First-principles data

Q: What does HSE06 give for a (11-20)-oriented slab of MgScIr2Ga2 (about 9 Å thick, with In for the outermost Ga)?
A: The theoretical bandgap is 0.00 eV.

Q: What does HSE06 give for a (0001)-oriented slab of RhPd (about 9 Å thick ({0001} on the underlying hexagonal axes))?
A: The theoretical bandgap is 0.00 eV.

Q: What does r2SCAN give for neutral V_As in hexagonal KAs4O6Br (#191) (36-atom cell)?
A: The mean outward NN displacement Δr around the defect is 0.404 Å and the greatest distance moved by any host atom is 0.566 Å.

Task: estimate the PBEsol result for a neutral Se-on-Pb antisite (next to 2 S and 4 Se) in MgPb5S2Se4 (P-1) (36-atom cell).
Answer: mean outward NN displacement Δr around the defect -0.005 Å and greatest distance moved by any host atom 0.318 Å

Task: estimate the r2SCAN result for a neutral Ne interstitial in Y8SiAs4S3 (R-3m) (32-atom cell, from the pure elements).
Answer: energy of formation 2.72 eV

Task: estimate the HSE06 result for Ir_Mo (site 1 of 2) in delta-MoN (#186) (4.17% Ir).
Answer: density of states N(E) averaged over approximately EF ± 0.4 eV 0.257 states/eV per atom

Task: estimate the r2SCAN result for Ge_Si in orthorhombic Ba2PtSi (#38) (1 in 8).
Answer: ΔE_sub -0.15 eV

Task: estimate the r2SCAN+SOC result for neutral V_N (site 4 of 4) in tetragonal Zr8CN7 (#123) (32-atom cell).
Answer: density of states N(E) averaged over approximately EF ± 0.4 eV 0.314 states/eV per atom

Task: estimate the r2SCAN result for a neutral Ba vacancy (next to 5 F and 4 O) in Ba2CrO3F (P4/nmm) (28-atom cell).
Answer: mean outward NN displacement Δr around the defect 0.045 Å and greatest distance moved by any host atom 0.321 Å

Q: What does PET-MAD-S 1.6 (machine-learned potential) give for rock-salt CaTe (Fm-3m)?
A: The polycrystalline longitudinal sound velocity is 4.208 km s⁻¹, the vt (polycrystal) is 2.490 km s⁻¹ and the Debye temperature ΘD from the average sound velocity is 257.1 K.

Q: What does rVV10 give for an atomically thin sheet of monoclinic Pt2SSe2Te (#4) (3 layers)?
A: The CBM effective mass is 0.69 m_0.

Task: estimate the PBEsol result for the (001) surface of monoclinic Mg5In2Sn2 (#12) (18.5 Å film).
Answer: vacuum work function 3.74 eV